First-principles data

amorphous InGaZnO4 quenched at 3 K/ps, Ga atom (bonded to 5 O at 1.89 to 1.99 Å), defect-free, melt-quenched sample 4; r²SCAN with semicore states (remark: such values missed their lab check; a learned potential made the glass); quadrupole coupling C_Q of ⁷¹Ga: 15.8 MHz
amorphous SiO2 film surface with an areal OH density of 4.1/nm², reaction [C7H17NO2Si]H* + Ru(EtCp)2 → [C7H17NO2Si]Ru(EtCp)* + EtCpH (Ru(EtCp)2 = bis(ethylcyclopentadienyl)ruthenium) at a full inhibitor layer of (3-aminopropyl)triethoxysilane (bound by APTES + H* → SiC7H18NO2* + C2H6O; 1.4 per nm²), less one molecule per cell,, 1.45 nm² surface unit cell, gas-phase pressure of 10 Pa; transition-state theory on rev-vdW-DF2//r²SCAN+rVV10 (remark: not checked against measurements; an unconfirmed saddle; one patch of a glass that a learned potential made; other bonds change too; the product can fall back, so it assumes a further step that takes 1 s; the separated products may be too high; the slab has a lower form; with estimated vibrations); log10 of the net rate per site in s⁻¹, ignoring competing reactions (150 °C): -26.1; log10 of the net rate per site in s⁻¹, ignoring competing reactions (250 °C): -22.8; log10 of the net rate per site in s⁻¹, ignoring competing reactions (350 °C): -20.0